DFT results

When a nearest-neighbor Be(B)–Be(B) pair in h-boron nitride (at the measured lattice, charge 0, spin 1, about C1 symmetry, nucleus: Be with 3 N at 1.60 to 1.65 Å, part of the defect, 1.6 Å from the atom with the most spin) is calculated with DD-PBE0 on HSE06 geometries, the isotropic ⁹Be HFCC a_iso is 5.00 MHz, the ⁹Be anisotropic hyperfine parameter b (A∥ = a + 2b) is -0.70 MHz, the quadrupole interaction constant eQV_zz/h for ⁹Be is 1.51 MHz and the Voronoi spin population of the atom is 0.007 electrons.